Computed values

Within r²SCAN, ZrBa₂Li₂Se₅ (#12) is found to have a formation energy of -1.88 eV/atom.
YSc2Ga2N5 (R-3m) was studied in LDA (remark: doubtful: it includes the strain energy of another functional's geometry), where its formation energy equals -1.37 eV/atom.
Within r²SCAN, ordered CaTe₀.₂₅Se₀.₇₅ (#166) is found to have a formation energy of -2.21 eV/atom.
NiLuSiN (#129) was studied in HSE06 (remark: doubtful: it includes the strain energy of another functional's geometry), where its formation energy equals -1.16 eV/atom.
Within HSE06, GaHf₂C (#160) is found to have a formation energy of -0.83 eV/atom.
Within RPA@r2SCAN, InBaSb (#156) is found to have a formation energy of -0.78 eV/atom.
Within HSE06, Ga₂ZnBaSi (#119) (remark: doubtful: it includes the strain energy of another functional's geometry) is found to have a formation energy of -0.32 eV/atom.
Within RPA@r2SCAN, calcium metatantalate (#12) is found to have a formation energy of -3.19 eV/atom.
Within optPBE-vdW, ordered NaCd₀.₅Zn₁.₅Al₀.₅Ga₀.₅Te₄ (#1) is found to have a formation energy of -0.53 eV/atom.
Na2MgZrTe4 (P2/m) was studied in SCAN+rVV10 (remark: doubtful: it includes the strain energy of another functional's geometry), where its formation energy equals -1.02 eV/atom.
Within LDA, Na2InGaS4 (I-42m) is found to have a formation energy of -0.95 eV/atom.
CsAg2F3 (Immm) was studied in r2SCAN+SOC, where its formation energy equals -1.72 eV/atom.
AgRuMo₂ (#99) was studied in PBEsol, where its formation energy equals 0.41 eV/atom.
cadmium bromide (#225) was studied in HSE06, where its formation energy equals -0.75 eV/atom. In experiments on CdBr2 (hexagonal), the formation enthalpy is -316 kJ/mol (298 K).
Within SevenNet-l3i5 (machine-learned potential), Cs5HBr3F (Cm) is found to have a formation energy of -1.68 eV/atom.
cadmium silicon phosphide chalcopyrite was studied in r²SCAN, where its formation energy equals -0.29 eV/atom. In the lab, it shows a formation enthalpy of -108.8 kJ/mol.